## H-covered GaP(001)-2×2, reaction GaCl3(g) + H* → GaCl2* + HCl(g) (exchange with a surface group; the molecule's Cl atom bonds to the surface group's H atom, and the rest of the molecule stays on the surface) at a surface P atom, one H on each dimer, 1.18 nm² cell
RPBE//r2SCAN+rVV10 results
remark: not checked against measurements; no saddle was found
activation barrier (from the adsorbed state): 1.29 eV

## low-cristobalite SiO$_{2}$(101) with 4.9 single silanol groups per square nanometre, reaction O-H* + SbI3 → O-SbI2* + HI (first ligand exchange), cell cross-section 1.63 nm² parallel to the surface
HSE06-D3(BJ)//r2SCAN+rVV10 results
remark: r2SCAN+rVV10 missed its lab check on barriers; a higher saddle may lie on the way
activation barrier (from the adsorbed state): 1.00 eV
transition-state energy (relative to the separated reactants): -0.03 eV
reverse barrier (from the adsorbed products): 0.15 eV
overall barrier (largest rise from any state to a later one, desorption included): 1.34 eV

## otherwise clean Ge(001)-2×1, reaction SiHCl2* → SiCl2* + H* (decomposition of an adsorbed fragment; the group's H moves to a surface Ge atom that is bonded to its site, and its Si atom bonds to a surface Ge atom that is bonded to its site) at neighbouring atoms of two dimers in one row (Ge-SiHCl2 and Ge-H), 2.56 nm² cell
rev-vdW-DF2//r2SCAN+rVV10 results
remark: r2SCAN+rVV10 missed its lab check on barriers; the reference surface relaxed to a lower form
activation barrier: 0.82 eV
reverse barrier: 0.63 eV

## (111)-oriented bixbyite Sc$_{2}$O$_{3}$ with a clean surface, ligand transfer O* + SO2Cl2 → O-SO2Cl* + Cl*, which hands Cl to a top Sc atom (originally bonded to 5 O), simulation cell with a 1.67 nm² cross-section parallel to the surface
RPBE//r2SCAN+rVV10 results
remark: not checked against measurements; the ligand ends on another atom
activation barrier (from the adsorbed state): 0.96 eV
transition-state energy (relative to the separated reactants): 1.02 eV
reverse barrier: 2.73 eV
overall barrier (largest rise from any state to a later one): 1.02 eV

## Si(100)-(2×1), with one H on each dimer atom, etch step (*Si)2(*SiH)Si• + COF2(g) → (*Si)2(*SiH)SiF + COF(g) (the dangling bond taking F from COF2), 1.18 nm² cell
r2SCAN+rVV10 results
remark: this method missed its lab check on barriers; semilocal DFT tends to lower or remove radicals' barriers
activation barrier (from the adsorbed state): 1.07 eV
transition-state energy (relative to the separated reactants): 0.84 eV
reverse barrier (from the adsorbed products): 1.60 eV
overall barrier (largest rise from any state to a later one, desorption included): 1.07 eV

## 2×2 Al adatom structure of clean AlN(000$\bar{1}$), reaction N2H4(g) → NH2* + NH2* (dissociative adsorption; NH2 goes to the Al adatom and NH2 to the N rest atom) at an adatom and the nearest rest atom (bare Al and bare N), cell cross-section 1.00 nm² parallel to the surface
ωB97M-V//r2SCAN+rVV10 results
remark: r2SCAN+rVV10 missed its lab check on barriers
activation barrier (from the adsorbed state): 1.73 eV
transition-state energy (relative to the separated reactants): -0.51 eV
reverse barrier: 2.84 eV

## bare InAs(110) facet, reaction TiCl4 → TiCl3* + Cl* (dissociative adsorption), cell cross-section 1.57 nm² parallel to the surface
rev-vdW-DF2//r2SCAN+rVV10 results
remark: r2SCAN+rVV10 missed its lab check on barriers
activation barrier (from the adsorbed state): 0.25 eV
transition-state energy (relative to the separated reactants): -0.55 eV
reverse barrier: 0.29 eV
overall barrier (largest rise from any state to a later one): 0.25 eV

## fluorinated bixbyite In2O3(111), with 3.4 F per nm², ligand transfer F* + SiHCl(CH3)2 → Cl* + SiHF(CH3)2, which hands Cl to a top In atom (originally bonded to 3 O and 3 F), 1.78 nm² cell
ωB97M-V//r2SCAN+rVV10 results
remark: r2SCAN+rVV10 missed its lab check on barriers; the reagent may bind far more strongly at the surface's O
activation barrier (from the adsorbed state): 0.80 eV
overall barrier (largest rise from any state to a later one, desorption included): 0.80 eV

## hydroxylated anatase-phase TiO$_{2}$ (001), terminal OH site density 4.7 per nm², reaction O-Ti(NMe2)3* + O3 → O-Ti(NMe2)2(NMeCH2-OOOH)* (oxidant's insertion; following O-H* + Ti(NMe2)4 → O-Ti(NMe2)3* + HNMe2; the grafted Ti is bonded to one O of the surface), cell cross-section 1.28 nm² parallel to the surface
rev-vdW-DF2//r2SCAN+rVV10 results
remark: not checked against measurements; an electron probably moves on adsorption; its electronic state is in doubt; one determinant describes ozone poorly; the starting surface has a lower form; the surface has already gained unpaired spins
activation barrier (from the adsorbed state): 0.15 eV
overall barrier (largest rise from any state to a later one): 0.15 eV

## Cl-covered Ge(001)-2×1, reaction SiH2Cl2(g) + Cl* → H* + SiHCl3(g) (exchange with a surface group; the two bonds swap partners) at a surface Sn atom next to Ge, 2.56 nm² cell
ωB97M-V//r2SCAN+rVV10 with a CCSD(T) cluster correction results
remark: not checked against measurements
activation barrier (from the adsorbed state): 1.46 eV
transition-state energy (relative to the separated reactants): 1.15 eV
reverse barrier (from the adsorbed products): 1.68 eV
overall barrier (largest rise from any state to a later one, desorption included): 1.46 eV

## (0001) surface of α-Al$_{2}$O$_{3}$, hydroxylated with 15.3 bridging OH per nm², reaction O-H* + O-Al(NMe2)2* → (O)2Al(NMe2)* + HNMe2 (later ligand exchange; following O-H* + Al(NMe2)3 → O-Al(NMe2)2* + HNMe2; the grafted Al is bonded to one O and one OH of the surface), calculated in a cell of 1.37 square nanometers
r2SCAN+rVV10 results
remark: this method missed its lab check on barriers
activation barrier (from the start of the path): 0.26 eV
reverse barrier (from the adsorbed products): 0.65 eV

## clean Si(001)-(2×1) with one subsurface As atom just below the reaction site, reaction SiH2Cl2(g) → SiHCl2* + H* (dissociative adsorption) at the two atoms of one dimer (bare Si and bare Si), cell cross-section 2.36 nm² parallel to the surface
r2SCAN+rVV10 results
remark: this method missed its lab check on barriers
activation barrier (from the adsorbed state): 0.34 eV
overall barrier (largest rise from any state to a later one): 0.34 eV

## vitreous La$_{2}$Si$_{2}$O$_{7}$, reaction Si-O + CH3OH → Si-OCH3 + H-O of one molecule with one Si-O bond, at the bond site of the lowest-energy saddle point identified
PBE0-D3(BJ) on r2SCAN+rVV10 geometries results
remark: barely checked against measurements; a learned potential made the glass; probably about 0.2 eV too low, to judge by coupled cluster on molecules; the search is unsure in glasses with a metal; the molecule may have easier ways to react; includes the molecule's move from another atom, where it may react more easily
activation barrier (from the molecule's lowest state beside the bond): 1.09 eV

## LaF$_{3}$(0001) surface, ligand transfer F* + TaCl5 → Cl* + TaFCl4, which hands Cl to a top La atom (originally bonded to 9 F), simulation cell with a 1.33 nm² cross-section parallel to the surface
RPBE//r2SCAN+rVV10 results
remark: r2SCAN+rVV10 missed its lab check on barriers; a higher saddle may lie on the way; a lower path may exist; other bonds change too; the saddle may be that of another motion
activation barrier (from the adsorbed state): 0.19 eV
transition-state energy (relative to the separated reactants): 0.07 eV
reverse barrier (from the adsorbed products): 0.59 eV
overall barrier (largest rise from any state to a later one, desorption included): 0.27 eV

## dimerized Si$_{0.5}$Ge$_{0.5}$(100)-(2×1) with all dimer atoms singly capped by hydrogen, etch step (*GeH)(*Si)2Si(OH) + H2O(g) → (*Si)2Si(OH)2 + *GeH2 (H2O breaking the Si-Ge dimer bond), Si site, nearest neighbors before the step: O 1.66 Å, Si 2.35 Å, Si 2.36 Å, Ge 2.47 Å, bond broken: 2.47 Å, cell area: 1.22 nm²
rev-vdW-DF2//r2SCAN+rVV10 results
remark: r2SCAN+rVV10 missed its lab check on barriers; one random arrangement of the alloy
activation barrier (from the adsorbed state): 1.12 eV

## otherwise H-terminated diamond (110) surface, reaction H(g) + CH3* → CH4(g) (abstraction by a radical) at a surface C atom, adjacent C-H group, surface supercell of 1.07 nm²
ωB97M-V//r2SCAN+rVV10 results
remark: r2SCAN+rVV10 missed its lab check on barriers
activation barrier (from the adsorbed state): 1.13 eV
transition-state energy (relative to the separated reactants): 1.17 eV
reverse barrier (from the adsorbed products): 3.02 eV
overall barrier (largest rise from any state to a later one, desorption included): 1.17 eV

## bare wurtzite ZnO(10-10), reaction NH3 → NH2* + H* (dissociative adsorption), calculated in a cell of 1.34 square nanometers
rev-vdW-DF2//r2SCAN+rVV10 results
remark: r2SCAN+rVV10 missed its lab check on barriers
activation barrier (from the adsorbed state): 0.89 eV
transition-state energy (relative to the separated reactants): -0.48 eV
reverse barrier: 0.07 eV

## fluorinated β-Ga2O3(010), with 11.6 F per nm², ligand transfer F* + B(NMe2)3 → NMe2* + BF(NMe2)2, which hands NMe2 to a top Ga atom (originally bonded to 3 F and 2 O), 1.37 nm² cell
r2SCAN+rVV10 results
remark: this method missed its lab check on barriers; a lower path may exist; the surface is metastable, as it has a lower form
activation barrier (from the adsorbed state): 0.87 eV
transition-state energy (relative to the separated reactants): -0.51 eV
reverse barrier (from the adsorbed products): 1.37 eV

## (0001) surface of β-Si$_{3}$N$_{4}$ covered with NH$_{2}$ (6.0 nm⁻²) and NH (6.0 nm⁻²), reaction Ta-N-H* + Si2Cl6 → Ta-N-Si(SiCl3)Cl2* + HCl (next cycle's ligand exchange; following N-H* + TaCl5 → N-TaCl4* + HCl and then N-TaCl4* + NH3 → N-TaCl3(NH2)* + HCl and then N-TaCl3(NH2)* + NH3 → N-TaCl2(NH2)2* + HCl and then N-TaCl2(NH2)2* + NH3 → N-TaCl(NH2)3* + HCl and then N-TaCl(NH2)3* + NH3 → N-Ta(NH2)4* + HCl; the grafted Ta is bonded to one NH of the surface; SiCl3 = trichlorosilyl), calculated in a cell of 1.50 square nanometers
HSE06-D3(BJ)//r2SCAN+rVV10 results
remark: r2SCAN+rVV10 missed its lab check on barriers; a higher saddle may lie on the way
activation barrier (from the adsorbed state): 1.17 eV
transition-state energy (relative to the separated reactants): -0.53 eV

## surface-fluorinated monoclinic ZrO$_{2}$($\bar{1}$11) (F coverage: 18.0 atoms/nm²), ligand transfer F* + B(CH3)3 → CH3* + BF(CH3)2, which hands CH3 to a top Zr atom (originally bonded to 5 F and 3 O), simulation cell with a 1.33 nm² cross-section parallel to the surface
HSE06-D3(BJ)//r2SCAN+rVV10 results
remark: r2SCAN+rVV10 missed its lab check on barriers; the starting site has a lower form; the surface is metastable, as it has a lower form
activation barrier (from the adsorbed state): 1.29 eV
transition-state energy (relative to the separated reactants): 0.83 eV
reverse barrier (from the adsorbed products): 0.33 eV
overall barrier (largest rise from any state to a later one, desorption included): 1.29 eV

## ZnF$_{2}$(110) with a single ZnF$_{2}$ unit added, ligand transfer F* + TiCl4 → Cl* + TiFCl3, which hands Cl to the added Zn atom (originally bonded to 5 F), simulation cell with a 1.65 nm² cross-section parallel to the surface
rev-vdW-DF2//r2SCAN+rVV10 results
remark: r2SCAN+rVV10 missed its lab check on barriers; a higher saddle may lie on the way; a lower path may exist; the saddle may be that of another motion
activation barrier (from the adsorbed state): 0.34 eV
transition-state energy (relative to the separated reactants): -1.11 eV
reverse barrier (from the adsorbed products): 0.06 eV

## hexagonal La$_{2}$O$_{3}$, clean (0001) surface, etch step *OH + *OH → *O + H2O(g) (H2O forming from OH and a neighbouring OH; once the site has reacted with 2 HF), computational cell spanning 1.20 nm² in the surface plane
RPBE//r2SCAN+rVV10 results
remark: not checked against measurements; a higher saddle may lie on the way; other bonds change too; the initial surface may have a lower form; the saddle covers only a later part of the step
activation barrier: 0.75 eV
overall barrier (largest rise from any state to a later one, desorption included): 0.75 eV

## bare Pt(111), reaction Me* → CH2* + H* (ligand's decomposition on a metal; following CH4 → Me* + H), 1.07 nm² cell
rev-vdW-DF2//r2SCAN+rVV10 results
remark: its electronic state is in doubt
activation barrier: 0.76 eV
reverse barrier: 0.57 eV

## hydroxylated monoclinic HfO2(001), with 7.6 bridging OH per nm², reaction O-H* + O-Ta(NtBu)(NEt2)2* → (O)2Ta(NtBu)(NEt2)* + HNEt2 (later ligand exchange; following O-H* + Ta(NtBu)(NEt2)3 → O-Ta(NtBu)(NEt2)2* + HNEt2; the grafted Ta is bonded to two O and one OH of the surface), 1.06 nm² cell
r2SCAN+rVV10 results
remark: this method missed its lab check on barriers
activation barrier: 1.18 eV
reverse barrier (from the adsorbed products): 1.17 eV

## LiF(100) surface, ligand transfer F* + Zn(C2H5)2 → C2H5* + ZnF(C2H5), which hands C2H5 to a top Li atom (originally bonded to 5 F), simulation cell with a 1.18 nm² cross-section parallel to the surface
ωB97M-V//r2SCAN+rVV10 results
remark: r2SCAN+rVV10 missed its lab check on barriers; no saddle was found
activation barrier (from the adsorbed state): 2.99 eV

## 4H-polytype SiC(0001) with an OH on every top-layer Si, reaction O-H* + Ti(NMe2)4 → O-Ti(NMe2)3* + HNMe2 (first ligand exchange), cell cross-section 0.98 nm² parallel to the surface
rev-vdW-DF2//r2SCAN+rVV10 results
remark: r2SCAN+rVV10 missed its lab check on barriers; on the hexagonally stacked one of this polytype's two terraces
activation barrier (from the adsorbed state): 0.17 eV
transition-state energy (relative to the separated reactants): -0.43 eV
reverse barrier (from the adsorbed products): 0.14 eV

## otherwise clean GaN(10$\bar{1}$0) with one Sc placed in the nearest top site of like kind that is not bonded to the site, reaction NH3(g) + CH3* → NH2* + CH4(g) (exchange with a surface group; the molecule's H atom bonds to the surface group's C atom, and the rest of the molecule stays on the surface) at a surface Ga atom, adjacent N-H group, surface supercell of 1.32 nm²
ωB97M-V//r2SCAN+rVV10 results
remark: not checked against measurements; the barrier may be largely the molecule's release from another site
activation barrier (from the adsorbed state): 1.63 eV
transition-state energy (relative to the separated reactants): 0.05 eV
reverse barrier (from the adsorbed products): 1.61 eV

## bare (10$\bar{1}$0)-oriented GaN substrate, etch step PF3(g) → F (on 1 Ga) + PF2 (on 1 Ga and 1 N), with the surface's Ga-N formed, and Ga-N parted (PF3 breaking its P-F bond), computational cell spanning 0.99 nm² in the surface plane
RPBE//r2SCAN+rVV10 results
remark: not checked against measurements; the path starts from an adduct; the saddle covers only a later part of the step
activation barrier (from the adsorbed state): 0.11 eV
transition-state energy (relative to the separated reactants): 0.31 eV
overall barrier (largest rise from any state to a later one): 0.31 eV

## amorphous SrTiO3, reaction Ti-O + NH3 → Ti-NH2 + H-O of one molecule with one Ti-O bond, at one 1.78 Å bond picked as typical, with the attacked Ti bonded to 4 O, and the leaving O to 1 Ti and 3 Sr at angles of 99°, 108° and 133° to the bond
r2SCAN on r2SCAN+rVV10 geometries results
remark: barely checked against measurements; a learned potential made the glass; other bonds change too; probably about 0.2 eV too low, to judge by coupled cluster on molecules; the search is unsure in glasses with a metal; includes the molecule's move from another atom, where it may react more easily; the attacked bond doesn't fully break
activation barrier (from the molecule's lowest state beside the bond): 1.57 eV